Calculations on Ta2Ni3Ir [R-3m] with SevenNet-l3i5 (machine-learned potential) yield a lowest optical phonon at the zone centre (negative if imaginary) of 32.69 cm⁻¹.

Calculations on Mg2VI6 [P-31m] with rev-vdW-DF2 yield a largest spin moment on one atom of 2.577 μB.

Calculations on BaCaAg4Si4 [Cmmm] with DFT-LDA yield a volume of 19.3 Å³ per atom.

With LC-ωPBE, we obtain for BeZnSi2P4 [I-4] a theoretical band gap of 6.31 eV.